Computed values

compound  symmetry  system  theory  result  experiment
(112) tetragonal ZrZnGe$_2$ surface  P4/nmm, tetragonal  -  r²SCAN  work function Φ 4.40 eV  -
HfCuSiAs  P4/nmm  (001) surface  RPBE  H adsorption energy (RPBE) -0.37 eV; ΔE_CH$_3$* (RPBE) 0.45 eV; RPBE adsorption energy of H relative to that of CH$_3$ -0.82 eV  -
Li5GaGe2O8  P21  -  r²SCAN  computed bandgap energy 3.22 eV  -
LiPdCd3  Cmcm  (130) surface  r²SCAN  work function Φ 3.57 eV  -
hexagonal Ge$_2$Sb$_2$Te$_5$  P$\bar{3}$m1, trigonal  -  r²SCAN+rVV10  compression modulus 37 GPa  bulk modulus 44 GPa (trigonal, 298 K, Birch-Murnaghan fit, K' fixed at 4, high-pressure X-ray diffraction)
Hf2Te  P63/mmc  -  r²SCAN  compression modulus 106 GPa  -
monoclinic YCrO$_4$F  C2/m, monoclinic  neutral Cr-site vacancy, Cr-rich growth conditions  r²SCAN  E$_f$ 10.18 eV  -
tetragonal In$_4$BiTe$_2$  I4$_1$/amd, tetragonal  -  r²SCAN+rVV10  cell volume per atom 32.4 A^3/atom  -